PBEsol run on CNbOV (P3m1, trigonal) finished: mean atomic volume = 9.9 Å³ per atom
PBEsol run on AlGaF6 (R-3) finished: mean long-wavelength refractive index = 1.465, optical birefringence (extraordinary minus ordinary) = 0.005
SCAN run on Pb₃SrTe₄ (Pm-3m, cubic) (remark: doubtful: it includes the strain energy of another functional's geometry) finished: alloy formation enthalpy from the Fm-3m parent compounds SrTe and PbTe = 11.42 meV atom⁻¹
SCAN run on ScMgGe (P63/mmc) finished: D(E) averaged from about 0.2 eV below to about 0.2 eV above E_F = 0.442 states/eV per atom
LDA run on AuCu3-type Ga₃Sc (remark: doubtful) finished: mean magnitude of the group velocity on the Fermi surface = 6.116 10⁵ m/s
PBEsol run on NaTl-type GaLi, ε_biax = -3% in the (001) plane finished: electron-phonon resistivity at 300 K = 37.1 micro-ohm cm
PBEsol run on titanium orthosilicate (I-4, tetragonal), same cell size and shape as GeSiO₄ (remark: doubtful) finished: hole effective mass (harmonic mean over directions) = 4.003 mₑ
r2SCAN run on Al₂RhTa (P4/mmm, tetragonal) finished: D(E) averaged from about 0.2 eV below to about 0.2 eV above E_F = 0.482 states/eV per atom, mean magnitude of the group velocity on the Fermi surface = 5.317 10⁵ m/s, VRH shear modulus G = 79.48 GPa, polycrystalline Young's modulus (Hill) = 208.4 GPa, elastic tensor component C11 = 274.1 GPa, elastic tensor component C12 = 154.3 GPa
PBEsol run on TaTi2C2N (P-3m1) (remark: without LO-TO splitting) finished: top zone-centre optical mode = 671 1/cm
SCAN run on MgO₂Zn (P-4m2, tetragonal), ε_biax = -1% in the (100) plane finished: mean atomic volume = 11.6 Å³ per atom
PBE run on c-boron monoarsenide, under 2.5 GPa finished: theoretical E_g (direct) = 3.270 eV [experiment: BAs (F-43m) at ambient pressure: smallest direct gap = 4.12 eV (298 K, ellipsometry)]
PET-MAD-S 1.6 (machine-learned potential) run on Ti2NbMoN4 (Cmmm) (remark: without LO-TO splitting) finished: top zone-centre optical mode = 595 1/cm